Compound  Symmetry  Theory  Remark  Formation energy referenced to the R3m phases of InB4P3Sb2 and AlB4P3Sb2 [meV per atom]
AlInB8P6Sb4  Pm  r²SCAN  doubtful: it includes the strain energy of another functional's geometry  -2.556